## KNaTa2O6 (space group Amm2), at 2.5 GPa
DFT-PBEsol results
longest O bond length in the first coordination shell: 1.993 Å
volumetric strain: -1.178 %

## Ca₃Ti₂O₇ (space group No. 36), (001)-plane biaxial strain: +0.75%
DFT-r2SCAN results
longest O bond length in the first coordination shell: 1.991 Å
strain component in the direction normal to (001): -0.721 %

## La₄PtO₈ (space group No. 65), at 1.5 GPa
DFT-HSE06 results
longest O bond length in the first coordination shell: 2.186 Å
volumetric strain: -1.165 %

## orthorhombic PbO, (100)-plane biaxial strain: +2.4%
r2SCAN+rVV10 results
longest O bond length in the first coordination shell: 2.516 Å
strain component in the direction normal to (100): -1.274 %

## SnSi₂O₆ (space group No. 21), (001)-plane biaxial strain: +2.4%
DFT-r2SCAN results
longest O bond length in the first coordination shell: 1.617 Å
strain component in the direction normal to (001): -3.288 %

## CuFeO₂ (space group No. 12), (001)-plane biaxial strain: +1.2%
DFT-PBEsol results
longest O bond length in the first coordination shell: 2.062 Å
strain component in the direction normal to (001): -0.614 %

## As₂SO₂ (space group No. 5), (001)-plane biaxial strain: +3%
HSE06+D3 results
longest O bond length in the first coordination shell: 1.806 Å
strain component in the direction normal to (001): -0.774 %

## Sr₂Fe₂O₅ (space group No. 57)
DFT-r2SCAN results
longest O bond length in the first coordination shell: 1.955 Å

## monoclinic Ba₂BiTaO₆, uniaxially strained by +1% along [100]
DFT-PBEsol results
longest O bond length in the first coordination shell: 2.000 Å
average lateral strain: -0.290 %

## C4H12Br6O4Ta2 (space group P-1)
r2SCAN+D3(BJ) results
longest O bond length in the first coordination shell: 1.451 Å

## C₁₂H₁₀Cl₂ZnN₂O₄ (space group No. 2), uniaxially strained by +1.5% along [100]
HSE06+D3 results
longest O bond length in the first coordination shell: 1.236 Å
average lateral strain: -0.340 %

## Gd₃RuO₇ (space group No. 63), (010)-plane biaxial strain: -0.75%
DFT-PBEsol results
longest O bond length in the first coordination shell: 2.305 Å
strain component in the direction normal to (010): 0.714 %